DFT results

| Compound | Symmetry | Method | Theoretical E_g [eV] |
|---|---|---|---|
| WVSe4 | P-6m2 | HSE | 0.2 |